Computed values

crystal  system  functional  remark  result
decomposition of the PO adsorbate to O and P adatoms on ruthenium (101̄5)  -  rev-vdW-DF2  not checked against measurements  reaction energy with each species adsorbed separately -0.97 eV
amorphous HfO₂ with 6.7 OH per 100 Å² of surface  reaction O-[C4H12NSi]* + MoCl5 → O-MoCl4* + [C4H12NSi]Cl at a full inhibitor layer of bis(dimethylamino)dimethylsilane (bound by SiMe2(NMe2)2 + H* → SiC4H12N* + C2H7N; 1.7 per nm²), cell footprint 1.19 nm²  optB88-vdW//r²SCAN+rVV10  not checked against measurements; one patch of a glass that a learned potential made; other bonds change too  final-state energy with products adsorbed, relative to reactants at infinite separation -1.30 eV; overall reaction energy, separated reactants to separated products -0.29 eV
bare Mo(110)  reaction Ru(tmm)(CO)3 → Ru(tmm)(CO)2* + CO* (Ru(tmm)(CO)3 = tricarbonyl(trimethylenemethane)ruthenium) at a full inhibitor layer of acetic acid (bound by AcOH → C2H3O* + O* + ½ H2; 3.9 per nm²), less one molecule per cell,, 1.54 nm² cell  rev-vdW-DF2//r²SCAN+rVV10  not checked against measurements; the inhibitors move aside, over an unknown barrier  final-state energy with products adsorbed, relative to reactants at infinite separation -0.82 eV
*IrO(CH₂CHCHCH₂) → *Ir(CH₂CHCHCH₂) + *O over Ir(111)  -  optB88-vdW//rev-vdW-DF2  this method puts whole depositions too far uphill  reaction energy with each species adsorbed separately -0.01 eV
bare (110) facet of NiAl  etch step Cl2(g) → 2 Cl (each on 1 Al and 2 Ni) (Cl2 breaking its Cl-Cl bond), simulation cell with a 0.92 nm² cross-section parallel to the surface  rev-vdW-DF2//r²SCAN+rVV10  not checked against measurements  energy of reaction, separated reactants to product -3.73 eV
amorphous WO₃ surface bearing 4.1 OH groups per square nanometer, a model of the native oxide on W metal  reaction O-H* + Hf(NMe2)4 → O-Hf(NMe2)3* + HNMe2 (Hf(NMe2)4 = tetrakis(dimethylamido)hafnium) at a full inhibitor layer of acetic acid (bound by AcOH + OH* → C2H3O2* + H2O; 3.4 per nm²), cell footprint 1.46 nm²  optB88-vdW//r²SCAN+rVV10  not checked against measurements; may be too low, as electrons probably enter the slab's coarsely sampled conduction band; one patch of a glass that a learned potential made  final-state energy with products adsorbed, relative to reactants at infinite separation -2.18 eV; overall reaction energy, separated reactants to separated products -1.90 eV
amorphous TiO₂ with 4.1 OH per 100 Å² of surface  reaction [C2H3O2]* + Ru(tmm)(CO)3 → [C2H3O2]Ru(tmm)(CO)2* + CO (Ru(tmm)(CO)3 = tricarbonyl(trimethylenemethane)ruthenium) at a full inhibitor layer of acetic acid (bound by AcOH + OH* → C2H3O2* + H2O; 4.1 per nm²), less one molecule per cell,, cell footprint 1.46 nm²  r²SCAN+rVV10  not checked against measurements; one patch of a glass that a learned potential made  final-state energy with products adsorbed, relative to reactants at infinite separation 0.80 eV; overall reaction energy, separated reactants to separated products 1.02 eV
ligand dissociation over Si-terminated Mo₃Si(110) (*Mo(N(CH₃)₂) → *Mo + *N(CH₃)₂)  -  rev-vdW-DF2  this method puts whole depositions too far uphill  reaction energy with each species adsorbed separately 0.46 eV
the reaction MoI4* → MoI3* + I* on Si-terminated tetragonal MoSi2(112)  -  optB88-vdW//rev-vdW-DF2  this method puts whole depositions too far uphill  reaction energy with each species adsorbed separately -1.79 eV
SiI₂N(C(CH₃)(NCH₃))(CH₃)_ad → Me-amd_ad + SiI₂_ad at the (011) surface of IrSi (Si-terminated, axis convention b < a < c)  Me-amd: N,N'-dimethylacetamidinate  RPBE//rev-vdW-DF2  not checked against measurements  reaction energy with each species adsorbed separately -0.73 eV
OH-terminated α-Al₂O₃(0001) with a bridging-OH coverage of 15.3 per nm²  reaction O-H* + O-ZnEt* → (O)2Zn* + C2H6 (later ligand exchange; following O-H* + ZnEt2 → O-ZnEt* + C2H6; the grafted Zn is bonded to one O and two OH of the surface), cell cross-section 1.37 nm² parallel to the surface  r²SCAN+rVV10  not checked against measurements  ΔE_rxn (separated products) 0.38 eV; surface reaction energy excluding product desorption 0.10 eV; desorption energy of the gas-phase product 0.28 eV
Si0.5Ge0.5(100)-(2×1), with one H on each dimer atom  reaction Ru(tmm)(CO)3 → Ru(tmm)(CO)2* + CO (Ru(tmm)(CO)3 = tricarbonyl(trimethylenemethane)ruthenium), 1.22 nm² cell  r²SCAN+rVV10  not checked against measurements; one random arrangement of the alloy  final-state energy with products adsorbed, relative to reactants at infinite separation 0.42 eV; overall reaction energy, separated reactants to separated products 0.57 eV; E_des of the gaseous product 0.15 eV
reaction Ni(acac)* + O* → Ni(CH3C(O)CHC(CH2)O)* + OH* on Ni(111)  acac: acetylacetonate  optB88-vdW//rev-vdW-DF2  this method puts whole depositions too far uphill  reaction energy with each species adsorbed separately 0.02 eV
amorphous SiO₂ with 4.1 OH per 100 Å² of surface  reaction Mo(cht)(CO)3 → Mo(cht)(CO)2* + CO (Mo(cht)(CO)3 = tricarbonyl(cycloheptatriene)molybdenum) at a full inhibitor layer of bis(dimethylamino)dimethylsilane (bound by SiMe2(NMe2)2 + H* → SiC4H12N* + C2H7N; 2.1 per nm²), less one molecule per cell,, cell footprint 1.45 nm²  ωB97M-V//r²SCAN+rVV10  not checked against measurements; one patch of a glass that a learned potential made; the reference layer relaxed to a lower form; the slab has a lower form  final-state energy with products adsorbed, relative to reactants at infinite separation 0.39 eV
the reaction CH3CHC(CH)CHCHCH* → CHCHCHCCH* + CH3CH* on Si-terminated CoSi2(111)  -  r²SCAN+rVV10//rev-vdW-DF2  not checked against measurements  reaction energy with each species adsorbed separately -0.05 eV
the reaction Al(CH3CH(CH2)CH3)3Cl* + RuCl3* → Al(CH3CH(CH2)CH3)2Cl* + Ru(CH3CH(CH2)CH3)Cl3* on Al-terminated RuAl(100)  -  rev-vdW-DF2  this method puts whole depositions too far uphill; a bond is so stretched that an adsorbate may be little more than its pieces  reaction energy with each species adsorbed separately -0.80 eV
loss of one F atom from adsorbed Ti(NH₂)F₂ to the N/Ti-terminated TiN(100) surface, leaving Ti(NH₂)F* and F*  -  rev-vdW-DF2  this method puts whole depositions too far uphill  reaction energy with each species adsorbed separately 0.62 eV
*CC(O)O → *CCO + *O over Cu(111)  -  RPBE//rev-vdW-DF2  not checked against measurements  reaction energy with each species adsorbed separately -0.78 eV
reaction Ni(Me-amd)2* → Ni(Me-amd)* + Me-amd* on Ni/Si-terminated NiSi(111)  Me-amd: N,N'-dimethylacetamidinate  RPBE//rev-vdW-DF2  this method puts whole depositions too far uphill  reaction energy with each species adsorbed separately -1.64 eV
reaction Al(CH3CH(CH2)CH3)(N(CH3)2)* → Al(N(CH3)2)* + CH3CH(CH2)CH3* on Al-terminated γ-TiAl(110)  -  rev-vdW-DF2  this method puts whole depositions too far uphill  reaction energy with each species adsorbed separately 0.86 eV
(111) surface of platinum carrying 3.7 Cl per nm² on the terrace  etch step *PtCl3 + *Cl → PtCl4(g) (the Pt is an adatom, and takes Cl from the terrace), simulation cell with a 1.07 nm² cross-section parallel to the surface  RPBE//r²SCAN+rVV10  not checked against measurements; its electronic state is in doubt; the open-shell product is less sure  reaction energy including product desorption 2.19 eV; desorption energy of the volatile product 1.89 eV; desorption energy of the gaseous product relative to its most stable adsorbed state found 1.98 eV
W(110) (clean surface)  reaction [S]* + Hf(NMe2)4 → NMe2* + [S]Hf(NMe2)3 (Hf(NMe2)4 = tetrakis(dimethylamido)hafnium) at a full inhibitor layer of butanethiol (bound by BuSH → C4H9* + S* + ½ H2; 2.7 per nm²), less one molecule per cell,, cell footprint 1.48 nm²  optB88-vdW//r²SCAN+rVV10  not checked against measurements  overall reaction energy, separated reactants to separated products 2.90 eV
Ta(HN(CH₃)₂)(NH)* dissociation to Ta(NH)* + HN(CH₃)₂* on ε-TaN(101̄1) (N-terminated)  -  rev-vdW-DF2  this method puts whole depositions too far uphill  reaction energy with each species adsorbed separately -0.22 eV
cleavage of bromine from surface-bound SiBr₄, with SiBr₃ and Br both staying adsorbed, on C54-TiSi₂(111) terminated by silicon  -  optB88-vdW//rev-vdW-DF2  not checked against measurements  reaction energy with each species adsorbed separately -0.99 eV
SiI₂CH₂CHCH₂* dissociation into CH₂CHCH₂* and SiI₂* on the Co/Si-terminated CoSi(100) surface  -  r²SCAN+rVV10//rev-vdW-DF2  not checked against measurements; a pose with a barely broken bond is lower; the slab's lower magnetic state isn't used  reaction energy with each species adsorbed separately -0.40 eV
the reaction Ta(CH3)3Cl2* + AlCl3* → Ta(CH3)3Cl* + AlCl4* on Al-terminated Al3Ta(110)  -  optB88-vdW//rev-vdW-DF2  this method puts whole depositions too far uphill; an adsorbed state has a lower form, perhaps behind a barrier  reaction energy with each species adsorbed separately -1.46 eV
the reaction SiOCH3* → CH3O* + Si* on Si-terminated TaSi2(10-12)  -  RPBE//rev-vdW-DF2  not checked against measurements  reaction energy with each species adsorbed separately 0.00 eV
the reaction Al(N(CH3)2)3* + TiI4* → Al(N(CH3)2)3I* + TiI3* on Al-terminated Al3Ti(110)  -  optB88-vdW//rev-vdW-DF2  this method puts whole depositions too far uphill  reaction energy with each species adsorbed separately 0.29 eV
otherwise clean AlN(10-10)  reaction C2H5* + H* → C2H6(g) (recombinative desorption) at two bonded surface atoms (Al-C2H5 and N-H), 1.23 nm² cell  r²SCAN+rVV10  not checked against measurements  ΔE_rxn (separated products) 1.61 eV; surface reaction energy excluding product desorption 1.11 eV; desorption energy of the gas-phase product 0.50 eV
cyclo[C(CCH)CHCHCHCH]* → cyclo[C(CCH)CCHCHCH]* + H* on Al/Ir-terminated IrAl(110)  -  RPBE//rev-vdW-DF2  not checked against measurements  reaction energy with each species adsorbed separately -0.16 eV
adsorbate-free Si(001)-2×1 with one As atom on the nearest crystallographically similar top site not bonded to the site  reaction PH3(g) → PH2* + H* (dissociative adsorption) at the two atoms of one dimer (bare Si and bare Si), cell cross-section 2.36 nm² parallel to the surface  RPBE//r²SCAN+rVV10  not checked against measurements  product energy referenced to the separated reactants -1.83 eV
CHNH* → CH* + NH* step on the Si-terminated ZrSi₂(021) slab (bulk axes ordered c < a < b)  -  optB88-vdW//rev-vdW-DF2  not checked against measurements  reaction energy with each species adsorbed separately -1.28 eV